Computed values

With OFR2, we obtain for ordered MoSe1.5Te0.25S0.25 in No. 1 (remark: doubtful: it includes the strain energy of another functional's geometry) a Mo2Se3Te–Mo2Se3S mixing energy (P-1 endmembers as reference) of 2.271 meV/atom.